Calculated properties

| Crystal | Symmetry | System | Method | Remark | ¹⁴N principal hyperfine coupling constant (smallest in magnitude) [MHz] | Intermediate-magnitude principal value of the ¹⁴N hyperfine tensor [MHz] | Principal ¹⁴N hyperfine coupling constant of largest magnitude [MHz] | Core-polarization contribution to the ¹⁴N isotropic hyperfine coupling constant [MHz] |
|---|---|---|---|---|---|---|---|---|
| wurtzite AlN | P63mc | O on N's site next to Ti on Al's site, charge +1, spin 1/2, about Cs symmetry, nucleus: N with 3 Al at 1.88 to 1.89 Å and 1 Ti at 2.07 Å, 2.07 Å from the atom with the most spin | DFT-HSE06 | - | -0.07 | -4.44 | -4.74 | -0.49 |
| h-BN | - | Si substitutional on B next to a Si substitutional on B (SiB–SiB), at the measured lattice, charge +1, spin 1/2, about C1 symmetry, nucleus: N with 1 B at 1.43 Å and 2 Si at 1.65 to 1.71 Å, 1.71 Å from the atom with the most spin | DFT-HSE06 | - | 16.0 | 16.4 | 28.3 | -3.53 |
| GaN | - | S substitutional on N next to the Ga vacancy (SN–VGa), charge +1, spin 3/2, about C3v symmetry, nucleus: N with 4 Ga at 1.94 to 1.96 Å, 2.98 Å from the atom with the most spin, mean of 6 alike | DFT-HSE06 | the ground state is unsure | 0.66 | 0.66 | 2.75 | -0.65 |